[r2SCAN+rVV10] a free-standing (101) film of 5 cation layers cut from tetragonal (P42/nmc) Hf0.5Zr0.5O2, indexed on a 3.6 × 3.6 × 5.2 Å cell, Hf and Zr in alternate planes, with 1 × (O added as a peroxide) on each face per 45 Å² cell (remark: not checked against measurements): interlayer spacing between cation layers 1 and 2 (numbered from the surface, averaged over both faces) = 2.892 Å, interlayer spacing between cation layers 2 and 3 (numbered from the surface, averaged over both faces) = 2.938 Å
[r2SCAN+rVV10] freestanding HfO2 membrane with (001) faces and 6 cation layers, derived from the polar oIII polymorph (Pca2_1), polar axis: c, substitution: O → 2 Cl, substitutions per face per cell: 1, cell area: 26 Å², face labels: by as-cut polarization (remark: not checked against measurements; the film left that phase as it relaxed, and what it became depends on the search): vertical distance from cation layer 1 to cation layer 2, counted from the surface with positive bound charge = 2.384 Å, vertical distance from cation layer 2 to cation layer 3, counted from the surface with positive bound charge = 2.817 Å, vertical distance from cation layer 3 to cation layer 4, counted from the surface with positive bound charge = 2.300 Å, vertical distance from cation layer 4 to cation layer 5, counted from the surface with positive bound charge = 2.817 Å, vertical distance from cation layer 5 to cation layer 6, counted from the surface with positive bound charge = 2.374 Å
[r2SCAN+rVV10] a free-standing (210) film of 5 cation layers cut from brookite (Pbca) TiO2, indexed on a 9.2 × 5.4 × 5.1 Å cell, bare (remark: not checked against measurements): interlayer spacing between cation layers 1 and 2 (numbered from the surface, averaged over both faces) = 3.497 Å, interlayer spacing between cation layers 2 and 3 (numbered from the surface, averaged over both faces) = 3.481 Å
[r2SCAN+rVV10] (10-10) slab in vacuum with 6 cation layers cleaved from bulk wurtzite ZnO (space group P6_3mc), biaxial strain ε = -2%, bare surfaces (remark: not checked against measurements): interlayer spacing between cation layers 1 and 2 (numbered from the surface, averaged over both faces) = 2.776 Å, interlayer spacing between cation layers 2 and 3 (numbered from the surface, averaged over both faces) = 2.851 Å, interlayer spacing between cation layers 3 and 4 (numbered from the surface, averaged over both faces) = 2.859 Å
[r2SCAN+rVV10] T-phase (P42/nmc) ZrO2 (101) film with 5 layers of metal ions and vacuum on both sides, indexed with a = 3.6 Å, b = 3.6 Å, c = 5.2 Å, clean slab biaxially strained by +3% (remark: not checked against measurements; it may have no barrier to the lower form; only metastable): interlayer spacing between cation layers 1 and 2 (numbered from the surface, averaged over both faces) = 2.835 Å, interlayer spacing between cation layers 2 and 3 (numbered from the surface, averaged over both faces) = 2.867 Å
[r2SCAN+rVV10] a free-standing (100) film of 8 cation layers cut from cubic (fluorite, Fm-3m) CeO2, bare (remark: not checked against measurements): interlayer spacing between cation layers 1 and 2 (numbered from the surface, averaged over both faces) = 2.747 Å, interlayer spacing between cation layers 2 and 3 (numbered from the surface, averaged over both faces) = 2.722 Å, interlayer spacing between cation layers 3 and 4 (numbered from the surface, averaged over both faces) = 2.716 Å, interlayer spacing between cation layers 4 and 5 (numbered from the surface, averaged over both faces) = 2.715 Å
[r2SCAN+rVV10] substrate-free (100) film of beta-Ga2O3 (C2/m) made up of 6 cationic layers, indexed on a 12.2 × 3.0 × 5.8 Å cell, 2×1 cell, with 1 × (O replaced by 2 Cl) on each face per 35 Å² cell (remark: not checked against measurements): interlayer spacing between cation layers 1 and 2 (numbered from the surface, averaged over both faces) = 3.030 Å, interlayer spacing between cation layers 2 and 3 (numbered from the surface, averaged over both faces) = 2.974 Å, interlayer spacing between cation layers 3 and 4 (numbered from the surface, averaged over both faces) = 2.968 Å
[r2SCAN+rVV10] a free-standing (10-10) film of 6 cation layers cut from wurtzite (P63mc) AlN, 2×1 cell, with 2 HF taken up on each face per 31 Å² cell (remark: not checked against measurements): interlayer spacing between cation layers 1 and 2 (numbered from the surface, averaged over both faces) = 2.692 Å, interlayer spacing between cation layers 2 and 3 (numbered from the surface, averaged over both faces) = 2.687 Å, interlayer spacing between cation layers 3 and 4 (numbered from the surface, averaged over both faces) = 2.686 Å